crystal  system  method  remark  result
bare c-TaN(100) (distorted)  reaction Ru(EtCp)(NC4H4) → Ru(EtCp)* + NC4H4* (Ru(EtCp)(NC4H4) = (ethylcyclopentadienyl)(pyrrolyl)ruthenium), simulation cell cross-section 1.54 nm²  optB88-vdW//r²SCAN+rVV10  r2SCAN+rVV10 missed its lab check on barriers; a higher saddle may lie on the way; a structure isn't fully relaxed; its electronic state is in doubt; the adsorbed molecule has a nearly broken bond; the ideal slab's distortion is peculiar to this cell  activation barrier relative to the adsorbed state 0.38 eV
clean (100) surface of TiN  reaction SiMe2(C2H4CF3)(NMe2) → SiMe2(C2H4CF3)* + NMe2* (SiMe2(C2H4CF3)(NMe2) = (dimethylamino)dimethyl(3,3,3-trifluoropropyl)silane), simulation cell cross-section 1.16 nm²  RPBE//r²SCAN+rVV10  r2SCAN+rVV10 missed its lab check on barriers  activation barrier relative to the adsorbed state 1.60 eV; ETS relative to the separated reactants 2.49 eV
bare W(110)  reaction Mo(cht)(CO)3 → Mo(cht)(CO)2* + CO* (Mo(cht)(CO)3 = tricarbonyl(cycloheptatriene)molybdenum) at a full inhibitor layer of butanethiol (bound by BuSH → C4H9S* + ½ H2; 6.1 per nm²), 1.48 nm² cell  rev-vdW-DF2//r²SCAN+rVV10  not checked against measurements; from a constrained structure, not a true saddle; its electronic state is in doubt; the inhibitors move aside, over an unknown barrier  activation barrier relative to the adsorbed state 8.36 eV
a-SiO2 with a Si-CH3 coverage of 4.1 nm⁻²  reaction RuCp2 → Ru(C5H5)* + C5H5* (opening one of the surface's Si-O bonds; RuCp2 = bis(cyclopentadienyl)ruthenium), simulation cell cross-section 1.45 nm²  ωB97M-V//r²SCAN+rVV10  r2SCAN+rVV10 missed its lab check on barriers; may include the release of crowding strain; one patch of a glass that a learned potential made; the saddle may be that of another motion; the slab may have a lower form  activation barrier relative to the adsorbed state 4.66 eV; ETS relative to the separated reactants 4.04 eV
Si(100)-(2×1), with one NH2 and one H on each dimer, and every NH2 on the same side of the row  reaction Si-H* + Hf(MeCp)2Me(OMe) → Si-Hf(MeCp)2(OMe)* + CH4 (Hf(MeCp)2Me(OMe) = methoxo(methyl)bis(methylcyclopentadienyl)hafnium), 1.18 nm² cell  optB88-vdW//r²SCAN+rVV10  r2SCAN+rVV10 missed its lab check on barriers; crowded by its periodic images  activation barrier relative to the adsorbed state 1.62 eV
hydroxylated m-ZrO2(-111) surface (4.5 bridging OH/nm²)  reaction Ru(acac)3 → RuC15H21O6* (in which its C bonds to the surface's O; Ru(acac)3 = tris(acetylacetonato)ruthenium), simulation cell cross-section 1.33 nm²  optB88-vdW//r²SCAN+rVV10  r2SCAN+rVV10 missed its lab check on barriers; a lower, reacted state exists; crowded by its periodic images  activation barrier relative to the adsorbed state 0.58 eV
amorphous Al2O3 surface with 7.2 F atoms per nm²  reaction Mo(PhEt)2 → Mo(PhEt)* + PhEt (Mo(PhEt)2 = bis(ethylbenzene)molybdenum), simulation cell cross-section 2.22 nm²  HSE06-D3(BJ)//r²SCAN+rVV10  r2SCAN+rVV10 missed its lab check on barriers; a higher saddle may lie on the way; a lower path may exist; its electronic state is in doubt; one patch of a glass that a learned potential made; the saddle covers only part of the step; the slab has a lower form  activation barrier relative to the adsorbed state 2.54 eV
β-Si3N4(0001) covered with Cl (6.0 nm⁻²) and NH (6.0 nm⁻²)  reaction Ru(tmm)(CO)3 → Ru(tmm)(CO)2* + CO (Ru(tmm)(CO)3 = tricarbonyl(trimethylenemethane)ruthenium), simulation cell cross-section 1.50 nm²  r²SCAN+rVV10  this method missed its lab check on barriers  activation barrier relative to the adsorbed state 1.87 eV; ETS relative to the separated reactants 1.49 eV
disordered RuO2/Ru(0001) with 3.8 OH nm⁻², a stand-in for ruthenium's native oxide  reaction C3H9OSi* + H2O → C3H10OSi + OH* at a full inhibitor layer of (dimethylamino)trimethylsilane (bound by SiMe3(NMe2) + H* → SiC3H9* + C2H7N; 2.5 per nm²), simulation cell cross-section 1.57 nm²  rev-vdW-DF2//r²SCAN+rVV10  r2SCAN+rVV10 missed its lab check on layers' densities and losses; a higher saddle may lie on the way; its electronic state is in doubt; one patch of a glass that a learned potential made  activation barrier relative to the adsorbed state 1.14 eV; ETS relative to the separated reactants 0.38 eV
hydroxylated hexagonal La2O3(0001), with 10.0 OH per nm²  reaction [C4H9S]* + Ru(EtCp)2 → EtCp* + [C4H9S]Ru(EtCp) (Ru(EtCp)2 = bis(ethylcyclopentadienyl)ruthenium) at a full inhibitor layer of butanethiol (bound by BuSH + OH* → C4H9S* + H2O; 5.8 per nm²), 1.20 nm² cell  r²SCAN+rVV10  not checked against measurements; crowded by its periodic images; from a constrained structure, not a true saddle; the slab has a lower form; the surface has many forms, and lower ones may exist  activation barrier relative to the adsorbed state 10.59 eV
clean Ru(0001)  reaction C8H17S* + H2O → OctSH + OH* at a full inhibitor layer of 1-octanethiol (bound by OctSH → C8H17S* + ½ H2; 5.7 per nm²), simulation cell cross-section 1.57 nm²  r²SCAN+rVV10  this method missed its lab check on layers' densities and losses  activation barrier relative to the adsorbed state 1.96 eV; ETS relative to the separated reactants 1.64 eV; E(adsorbed products) − E(separated reactants) 1.61 eV; reaction energy from the separated reactants to the separated products 2.78 eV; ΔE, separated reactants → separated products, annealed surface 2.42 eV; ΔE_des (gaseous product) 1.17 eV
amorphous Ta2O5 surface bearing 4.7 OH groups per nm²  reaction O-H* + MoCp2H2 → O-MoH(C5H5)2* + H2 (MoCp2H2 = bis(cyclopentadienyl)dihydridomolybdenum), simulation cell cross-section 1.27 nm²  ωB97M-V//r²SCAN+rVV10  r2SCAN+rVV10 missed its lab check on barriers; a lower path may exist; a structure isn't fully relaxed; one patch of a glass that a learned potential made; the slab has a lower form  activation barrier relative to the adsorbed state 1.57 eV; ETS relative to the separated reactants 0.07 eV
clean Ir(111)  reaction SiC5H14N* → SiC4H12N* + CH* + H* at a full inhibitor layer of (dimethylamino)trimethylsilane (bound by SiMe3(NMe2) → SiC5H14N* + ½ H2; 1.9 per nm²), simulation cell cross-section 1.59 nm²  optB88-vdW//r²SCAN+rVV10  r2SCAN+rVV10 missed its lab check on layers' densities and losses  activation energy barrier 0.57 eV
Cu2O(100) with 5.6 bridging OH per nm² (a model of copper's native oxide), carrying the product of O-H* + Mo(NtBu)2(NMe2)2 → O-Mo(NtBu)2(NMe2)* + HNMe2  reaction Mo(NtBu)2(NMe2)* + H2 → MoH(NtBu)(NHtBu)(NMe2)*, simulation cell cross-section 1.43 nm²  optB88-vdW//r²SCAN+rVV10  not checked against measurements; a higher saddle may lie on the way  activation barrier relative to the adsorbed state 0.92 eV; ETS relative to the separated reactants 0.80 eV
amorphous WO3 with 4.1 OH per nm² (a model of tungsten's native oxide), carrying the product of O-H* + Ru(C6H6)(chd) → O-Ru(C6H6)(chd·H)*  reaction Ru(C6H6)(chd·H)* + H2 → Ru(chd·H)(H2)* + C6H6 (with the co-reactant's H-H bond parted), simulation cell cross-section 1.46 nm²  optB88-vdW//r²SCAN+rVV10  not checked against measurements; a higher saddle may lie on the way; a lower path may exist; an unconfirmed saddle; one patch of a glass that a learned potential made  activation barrier relative to the adsorbed state 0.35 eV; ETS relative to the separated reactants 0.23 eV
amorphous MoO3 with 4.1 OH per nm² (a model of molybdenum's native oxide), carrying the product of MoOCl4 → MoOCl3* + Cl*  reaction MoOCl3* + H2 → MoHOCl2* + HCl, simulation cell cross-section 1.46 nm²  optB88-vdW//r²SCAN+rVV10  not checked against measurements; a higher saddle may lie on the way; a lower path may exist; one patch of a glass that a learned potential made; the precursor's own reaction is doubtful  activation barrier relative to the adsorbed state 1.45 eV; ETS relative to the separated reactants 1.42 eV